Formula	Case	Functional	Result
the transition state of the gas-phase silylation MoHCp(CO)3 + SiH4 → MoH(SiH3)(CO)3 + CpH	singlet path	ωB97X-D3(BJ)	bond-forming H···C distance 1.76 angstrom; forming-bond H-C Mayer BO 0.27
transition state of the gas-phase protolysis Pt(MeCp)(CH3)3 + CH3CH2OH → Pt(CH3CH2O)(MeCp)(CH3)2 + CH4	singlet path	ωB97X-D3(BJ)	bond-forming H···C distance 1.35 angstrom; forming-bond H-C Mayer BO 0.54
reactant complex of the gas-phase protolysis Pt(CH3O)(CH3)2Cp + CH3OH → Pt(CH3O)2(CH3)Cp + CH4	singlet	ωB97X-D3(BJ)	separation of the hydrogen and carbon atoms between which the reaction forms a bond 3.12 angstrom; Mayer bond index of the H-C bond that the reaction creates 0.00
transition state of the gas-phase protolysis Hf(N(CH3)2)3Cp + CH3OH → Hf(N(CH3)2)3(CH3O) + CpH	singlet path	ωB97X-D3(BJ)	bond-forming H···C distance 1.34 angstrom; forming-bond H-C Mayer BO 0.54